Calculated properties

According to DFT-r2SCAN, a F-for-O substitution adjacent to a Zr-for-Hf substitution in monoclinic HfO2 [P21/c] (q = -1, 3-fold coordinated O site, host O–Hf bond lengths 2.04–2.14 Å) has a Bader partial charge q on one oxygen atom lying 2.0 Å from the defect center of -1.31 e, a Bader partial charge q on one oxygen atom lying 2.2 Å from the defect center of -1.30 e, an average partial charge from Bader analysis of 2 oxygen atoms 2.4 Å away from the defect center of -1.36 e, a Bader partial charge q on one hafnium atom lying 2.7 Å from the defect center of 2.63 e, a Bader charge of one O atom 3.1 Å from the defect center (lower value of the 2 types at that distance) of -1.36 e and a net Bader charge of one oxygen atom located 3.1 Å from the center of the defect, for the higher-valued of 2 kinds of site there of -1.30 e.